Calculated properties

With HSE, we obtain for Al4Ag [No. 166] (+2% uniaxial deformation along [11-20]) a mean density of states in a window of roughly ±0.2 eV centred on EF of 0.275 states/eV per atom, a total energy per atom referenced to zero strain of 3.439 meV atom⁻¹ and an applied uniaxial stress (σ > 0 for tension) of 3.024 GPa.

Calculations on Sn4Mn4InLi3 [No. 107] with r²SCAN yield a crystal density of 5.405 g/cc, an average nearest-neighbor distance of 2.811 angstrom, an a of 6.120 angstrom, a unit-cell parameter c of 13.62 angstrom, a mean separation ⟨d⟩ between indium and its 9 closest neighbors of 3.063 angstrom and a mean separation ⟨d⟩ between lithium and its 9 closest neighbors of 3.055 angstrom.

With HSE, we obtain for Ge5S2Se2Te [No. 160] a calculated Eg^dir of 0.884 eV and a directionally averaged hole effective mass (harmonic mean) of 0.465 m0.

Calculations on PtV8 [No. 139] with GGA-PBEsol yield an elastic stiffness c33 of 297.2 GPa, an elastic stiffness c44 of 59.77 GPa, a Poisson's ratio (Hill) of 0.352, a longitudinal sound velocity vl (polycrystalline) of 6.042 km/s, a transverse acoustic velocity vT in polycrystalline form of 2.885 km/s and a Debye temperature derived from elastic moduli of 409.8 K.

With r²SCAN+D3(BJ), we obtain for Pt4S2Se5Te [No. 156] (biaxial ε∥ = +0.5%, (0001) plane) a mean atomic volume of 20.8 A^3/atom.

Calculations on OsCsF6 [No. 166] with WC yield a formation energy per atom of -2.28 eV/atom.

With GGA-PBEsol, we obtain for Ba2Se2S [No. 36] a K0 of 38 GPa.

Calculations on Rb4SeTe [No. 123] with HSE yield a calculated Eg^dir of 2.621 eV.

With GGA-PBEsol, we obtain for Pb4SeTe3 [No. 123] (biaxial ε∥ = -3%, (110) plane) (remark: doubtful: the gap is so narrow that the bands may be crossed or inverted) a calculated energy gap of 0.04 eV.

Calculations on As2O2Se [No. 139] with MS0 yield a mean density of states in a window of roughly ±0.2 eV centred on EF of 0.044 states/eV per atom.

Calculations on CuInTe2 [R3m] with GGA-PBEsol yield a lowest zone-centre optic mode frequency (negative when imaginary) of 30.85 1/cm, a lattice thermal conductivity at 300 K, averaged over x, y and z of 6.133 W/m·K, an in-plane (⊥ c) lattice thermal conductivity at 300 K of 6.855 W/m·K, a κph ∥ c at 300 K of 4.689 W/m·K and a directionally averaged lattice thermal conductivity at 300 K without isotope scattering of 6.194 W/m·K. In the lab, CuInTe2 (chalcopyrite, I-42d) shows a thermal conductivity of 4.9 W/(m K) (300 K).

Calculations on Be2ScWS3O3 [P1] with r²SCAN+D3(BJ)-ATM yield a formation energy per atom of -1.84 eV/atom.